Calculated properties

r2SCAN+rVV10 run on bare Cu(111) surface, surface Cu atom (bonded to 2 H and 9 Cu; 0.1 Å above the adsorbate-free surface's top heavy atom) beside the adsorbed product of the step SiH2* → SiH* + H* (earlier: SiH4 dissociates at its bond to H, then the fragment gives H to the face), coverage 1.14 per nm² (remark: the product may have lower forms) finished: shortest bond length Cu-H = 1.72 Å, longest bond length Cu-H = 1.73 Å, shortest bond length Cu-Cu = 2.50 Å, longest bond length Cu-Cu = 2.59 Å